freestanding (101)-oriented Hf₀.₅Zr₀.₅O₂ thin film 8 cation layers thick, cut from the ferroelectric orthorhombic Pca2_1 phase, unpassivated surfaces, +3% equibiaxial strain, polar direction c, Hf and Zr ordered in alternate layers / one-shot HSE06 on r2SCAN+rVV10 orbitals and geometries (remark: not checked against measurements; it may have no barrier to the lower form; only metastable; the k-mesh can miss a band edge) / IE (positive polar face): 6.05 eV / E_vac − E_VBM at the negative polar surface: 7.12 eV / electron affinity of the positive polar surface: 1.42 eV / EA (negative polar face): 2.50 eV / calculated Eg (counting any surface states): 4.62 eV